r2SCAN meta-GGA run on SrZnO2 (strontium zincate) [P3_121] finished: net moment = 0.00 μB per atom
r2SCAN0 run on TlCa23Zr3TaO32 [Fmm2] finished: net moment = 0.00 μB per atom
r2SCAN meta-GGA run on ZrTiSi [P4/nmm] (remark: the magnetic order is undecided) finished: net moment = 0.00 μB per atom
r2SCAN+rVV10 run on HfSb6SiTe12 [P3m1] finished: net moment = 0.00 μB per atom
r2SCAN+rVV10 run on Li2Ga2Ge2Si8Se3 [P-3m1] finished: net moment = 0.00 μB per atom
r2SCAN meta-GGA run on CaTh4(AsO4)6 [I-4m2] finished: net moment = 0.00 μB per atom
r2SCAN+rVV10 run on AlP [P42/mnm] finished: net moment = 0.00 μB per atom
r2SCAN meta-GGA run on D019 Co3Pt finished: net moment = 1.51 μB per atom
HSE06 hybrid DFT run on Ag3RhS3 [R-3c] finished: net moment = 0.00 μB per atom
r2SCAN meta-GGA run on AlPaBr8 [Pm] finished: net moment = 0.00 μB per atom
r2SCAN+rVV10 run on Mg2Ti3Se8 [P2_13] finished: net moment = 0.00 μB per atom
r2SCAN+rVV10 run on LaMgNTe [P4/nmm] finished: net moment = 0.00 μB per atom
r2SCAN+rVV10 run on YIF2 [P-3m1] finished: net moment = 0.00 μB per atom
r2SCAN meta-GGA run on Pr12Ni6Tl [Im-3] (remark: 4f moments left out) finished: net moment = 0.00 μB per atom
r2SCAN+U+rVV10 run on MnSc2O4 [Fd-3m] finished: net moment = 0.00 μB per atom
r2SCAN meta-GGA run on CaSiF6 (calcium fluosilicate) [P4_2/mcm] finished: net moment = 0.00 μB per atom
r2SCAN meta-GGA run on Sr2ZnGe [P2_1/m] finished: net moment = 0.00 μB per atom
r2SCAN meta-GGA run on Sr8Ca7CrO16 [P-1] (remark: the magnetic order is undecided) finished: net moment = 0.12 μB per atom
r2SCAN+rVV10 run on K2PaF7 (potassium heptafluoroprotactinate(V)) [C2/c] finished: net moment = 0.00 μB per atom
r2SCAN meta-GGA run on Hf6OsTe2 [P-62m] finished: net moment = 0.00 μB per atom
r2SCAN meta-GGA run on SrLaNiCu2 [Cmcm] finished: net moment = 0.00 μB per atom
r2SCAN+rVV10 run on Ti6S7 [Pmm2] finished: net moment = 0.00 μB per atom
r2SCAN meta-GGA run on stannite-type Cu2HgSiTe4 finished: net moment = 0.00 μB per atom
r2SCAN meta-GGA run on HfZrGe [P4/mbm] finished: net moment = 0.00 μB per atom
r2SCAN meta-GGA run on Ta2Si3As [P3112] finished: net moment = 0.00 μB per atom
r2SCAN+rVV10 run on PtGaSe [P213] finished: net moment = 0.00 μB per atom
r2SCAN meta-GGA run on VRe4B3 [I4/mcm] finished: net moment = 0.00 μB per atom
HSE06+D3 run on K7AsS2 [Imma] finished: net moment = 0.00 μB per atom
r2SCAN meta-GGA run on Pb3InRu4O14 [C2] finished: net moment = 0.00 μB per atom
MS2 run on Rb2Si4O9 [P-1] finished: net moment = 0.00 μB per atom
r2SCAN+rVV10 run on ordered In0.5Ga0.5N [I-42d] finished: net moment = 0.00 μB per atom
r2SCAN meta-GGA run on ordered SrSn0.5Ge0.5Te2 [R-3m] finished: net moment = 0.00 μB per atom